## intermetallic YPtCuGa2 (No. 129), Al incorporated on the Pt sublattice, 1 in every 6 substituted
hybrid DFT (HSE06) results
remark: doubtful: it includes the strain energy of another functional's geometry
substitution energy: 1.59 eV

## Mo4S7Te (No. 156), neutral vacancy on the S sublattice (site 1 of 7), 36-atom supercell, elemental reference states
HSE06+D3(BJ) results
remark: doubtful: it includes the strain energy of another functional's geometry
formation energy: 3.92 eV

## Nb14WFe (P4/mmm), neutral Fe-on-Nb antisite (site 1 of 5), 32-atom cell
hybrid DFT (HSE06) results
density of states within about 0.4 eV of the Fermi level: 0.872 states/eV per atom

## sodium silver chloride NaAg2Cl3 (No. 139), I incorporated on the Cl sublattice (next to 5 Ag and 1 Na), 1 in every 15 substituted
hybrid DFT (HSE06) results
substitution energy: 0.55 eV